## monoclinic BiSbV2O8 (space group P2), biaxially strained by +4.5% in the (100) plane
BEEF-vdW results
strain energy Es: 6.726 meV per atom
mean in-plane stress σ∥ (positive = tensile): 1.559 GPa

## monoclinic SnPb4SeTe4 (space group C2/m), +1% [001] uniaxial strain
DFT (PBEsol) results
computed minimum direct energy gap: 0.347 eV

## trigonal NaGeAs (space group P3m1)
PBEsol+D3 results
frequency of the lowest Γ-point optical mode (negative values denote imaginary frequencies): 99.23 cm-1

## monoclinic Ca4PI5 (space group C2/m)
optB88-vdW results
remark: doubtful: it includes the strain energy of another functional's geometry
E_f: -1.91 eV/atom